First-principles data

Crystal & System & Functional & Remark & O K-edge XANES onset energy at σ = 0.25 Mb [eV] & O K-edge XAS intensity-weighted average energy (IWAE, 528–548 eV) [eV] & O K-edge XANES peak energy (peak 1 of 3) [eV] & Photon energy of O K-edge absorption peak 2 of 3 [eV] & O K-edge absorption peak energy (3rd of 3 peaks) [eV] \\
\hline
amorphous InGaZnO4 (cooled at 3 K/ps) & O atom (neighbours Ga at 1.91 Å (which has 5 O), In at 2.09 Å (6 O), Zn at 2.09 Å (5 O), In at 2.29 Å (6 O)), defect-free, quenched sample 5, 1 eV broadening, energy scale calibrated to ZnO's measured peak & LAK with a full core hole on r2SCAN geometries & such values missed their lab check; a learned potential made the glass & 532.23 & 538.48 & 534.5 & 537.5 & 539.9 \\